Within HSE06 (partly with r²SCAN force constants) + T-matrix and Boltzmann transport, Ge_Al in AlAs (aluminium arsenide) (net charge +1 per defect, number density 1 x 10^20/cm^3, scattering by free charge carriers excluded) (remark: the same calculation in r2SCAN missed its lab check on dopants that give free carriers; the defect's scattering is probably a little low) is found to have a mean phonon-defect scattering rate (0.5 THz) of 0.0070 ns⁻¹, a mean phonon-defect scattering rate (1 THz) of 0.13 ns⁻¹, a mean phonon-defect scattering rate (1.5 THz) of 0.81 ns⁻¹, a mean phonon-defect scattering rate (2 THz) of 3.8 ns⁻¹, a mean phonon-defect scattering rate (3 THz) of 26 ns⁻¹ and a mean phonon-defect scattering rate (4 THz) of 16 ns⁻¹.
self-trapped holes (a peroxide at charge +2) in amorphous In-Ga-Zn oxide (In:Ga:Zn = 1:4:1) (on atoms within a few Å of an O site at the top of the valence band, originally bonded to Ga at 1.86 Å, Zn at 2.01 Å, Zn at 2.03 Å, Zn at 2.19 Å) was studied in HISS (remark: a learned potential made the glass; not checked against measurements, and a related check on crystals missed; one site in one model), where its transition level below conduction band (+2/0) equals 2.50 eV and its transition level above valence band (+2/0) equals 1.44 eV.
The reaction Al-O + NH3 → Al-NH2 + H-O of one molecule with one Al-O bond in amorphous HfAl2O5 (at one 1.83 Å bond picked for a low transition state and for a low product, with the attacked Al bonded to 4 O, and the leaving O to 2 Al and 1 Hf at angles of 109° and 132° to the bond) was studied in r²SCAN+rVV10 (remark: barely checked against measurements; a learned potential made the glass; other bonds change too; probably about 0.2 eV too low, to judge by coupled cluster on molecules; the search is unsure in glasses with a metal; includes the molecule's move from another atom, where it may react more easily), where its activation barrier (from the molecule's lowest state beside the bond) equals 0.91 eV.
The etch step (*N)2(*NH)SiF + HCl(g) → (*N)(*NH)SiClF + *NH (HCl breaking the Si-N back bond (to *N)) on (0001)-oriented β-Si3N4 covered by OH and NH species at respective areal densities of 6.0 and 6.0 per nm² (1.50 nm² supercell) was studied in r²SCAN+rVV10 (remark: the surface is metastable, as it has a lower form; charges from the smooth valence density), where its total Bader charge of the atoms that came from the gas (with the products adsorbed) equals -0.23 e.
Within optB88-vdW//rev-vdW-DF2, Pt(111) with an adlayer of Si atoms (1.29 nm² surface supercell) (remark: the surface itself rearranges) is found to have a mean formation energy per adsorbate (11.7 per nm², against SiH4(g) and H2(g)) of -0.89 eV and a mean formation energy per adsorbate (14.8 per nm², against SiH4(g) and H2(g)) of -0.72 eV.
Within r²SCAN with semicore states, an O atom (bonded to 2 In and 1 Ga at 1.80 to 2.14 Å) in non-crystalline In–Ga–Zn oxide with [In]:[Ga]:[Zn] = 4:1:1 (no defects, quench #4) (remark: such values missed their lab check; a learned potential made the glass) is found to have a quadrupole coupling C_Q of ¹⁷O of 4.96 MHz.
the gas-phase dissociation 2-C4F8⁺ → CF3CFCF⁺ (rearranged) + CF3 (parent molecule: (E)-octafluoro-2-butene) was studied in ωB97M-V//ωB97X-D3(BJ) (remark: not checked against measurements), where its dissociation energy at 0 K equals 1.11 eV.
Within vdW-DF2, CoCp(CO)2 adsorbed on bare NiAl(110) (molecular adsorption, coverage 1.08 nm⁻²) (remark: the same calculation in r2SCAN+rVV10 missed its lab check) is found to have an adsorption energy (negative if bound) of -0.53 eV.
CH3NH* dissociation into CH3* and NH* on Ir(111) was studied in RPBE//rev-vdW-DF2 (remark: not checked against measurements), where its reaction energy (each species adsorbed separately) equals -0.23 eV.
Within r²SCAN+rVV10, the etch step (*Ge)(*GeH)(*Si)SiH + H2O(g) → (*Ge)(*GeH)(*Si)Si(OH) + H2(g) (H2O replacing H) on Si0.5Ge0.5(100)-(2×1), with one H on each dimer atom (at a site where one Si atom starts bonded to H at 1.49, Si at 2.36, Ge at 2.40, Ge at 2.45 Å, 1.22 nm² cell) (remark: one random arrangement of the alloy) is found to have a Si-O distance at the transition state (a bond that the reaction forms) of 1.88 Å, a H-H distance at the transition state (a bond that the reaction forms) of 1.14 Å, a O-H distance at the transition state (a bond that the reaction breaks) of 1.14 Å, a Si-H distance at the transition state (a bond that the reaction breaks) of 1.75 Å and a lower bound on the transition state's imaginary frequency of 1180 cm-1.
Within HSE06 + Boltzmann transport with a constant mean free path, Cu2Al3 (space group P-3m1, No. 164) (cell and coordinates from the r²SCAN meta-GGA) (remark: the same calculation in r2SCAN missed its lab check) is found to have an ordinary weak-field Hall coefficient at 295 K (negative if electron-like) (field along a) of 2.80 ×10⁻¹⁰ m³/C, an ordinary weak-field Hall coefficient at 295 K (negative if electron-like) (field along c) of 2.07 ×10⁻¹⁰ m³/C and an ordinary weak-field Hall coefficient at 295 K (negative if electron-like) (averaged over directions) of 2.55 ×10⁻¹⁰ m³/C.
Fe_Al in YAl3N4 (space group Cm, No. 8) (alloy with ordered site occupancy, 2a crystallographic site with 4 adjacent nitrogen atoms, 1.96 Å away on average) was studied in r²SCAN with HSE06 band edges (remark: less sure for a partly filled d or f shell; the host's gap may be too narrow; this method missed its lab check), where its transition level above valence band (+2/+1) equals 0.53 eV, its transition level below conduction band (+2/+1) equals 3.18 eV, its transition level above valence band (+1/0) equals 0.77 eV, its transition level below conduction band (+1/0) equals 2.94 eV, its transition level above valence band (0/-1) equals 2.66 eV and its transition level below conduction band (0/-1) equals 1.05 eV.
Within r²SCAN+rVV10, o-HfO2 (Pca2₁, polar) with 4.69% of O sites vacant and uncompensated (at zero stress, Hf32O61 supercell without domain walls, tensor axes: 1 long axis, 3 along P (P = 0 in fluorite)) is found to have a clamped-ion piezoelectric constant e33 of 0.62 C/m², an internal-strain part of the piezoelectric constant e33 of -2.42 C/m² and a clamped-ion elastic constant C33 of 429 GPa.
Hydrogen trapped by the iridium vacancy in IrAl (space group Pm-3m, No. 221) (1 Ir and 4 Al around the H atom, energy to form the vacancy counted, H2 gas as the H source, removed Ir placed in a pure Ir reservoir) was studied in r2SCAN meta-GGA (remark: not checked against measurements; the real crystal is probably full of vacancies, unlike this ideal one), where its solution energy (without zero-point energy) equals 1.40 eV and its solution energy (with zero-point energy) equals 1.48 eV.
Within HSE06 on r²SCAN geometries, an O atom (bonded to 1 In and 2 Zn at 1.90 to 2.08 Å) in low-density a-InGaZnO4 model with ρ = 4.75 g·cm⁻³ (no defects, quench #3) (remark: such values missed their lab check; a learned potential made the glass) is found to have a quadrupole coupling C_Q of ¹⁷O of 4.00 MHz.
Within B3LYP-D4/C-PCM, the fourth intermediate in the aqueous cleavage of the Si-N bond of Si(NHSiH3)2F-NHSiH3 (a cluster model of silicon nitride) by HF with H3PO4 (3 further explicit waters, etchant at 1 mol/L, its parts already together, associative path; at this point: adduct) is found to have a Si-N distance (bond to the leaving group) of 1.929 Å, a Si-O distance (new bond) of 1.716 Å and an angle between the new bond and the bond to the leaving group of 93 degrees.